Simulation summary

| compound | space group | method | result |
|---|---|---|---|
| ThMnN3 | Pm-3m | GGA-PBEsol | E_f -0.9 eV atom⁻¹ |
| TaCO4 | Cmmm | r²SCAN+rVV10 | calculated Eg^dir 1.92 eV |